Simulation summary

a-Ga-Zn-O (cation ratio Ga:Zn = 5:1), O atom (bonded to 3 Ga; 1.65 Å from the defect) at interstitial H (charge -1; as a hydroxyl; nearest metals Ga at 2.3 Å, Ga at 2.5 Å, Ga at 2.6 Å, Zn at 2.7 Å and Ga at 2.9 Å)
functional: LAK on r2SCAN geometries
remark: such values missed their lab check; a learned potential made the glass; metals trap two of the electrons
quadrupole coupling C_Q of ¹⁷O: 3.80 MHz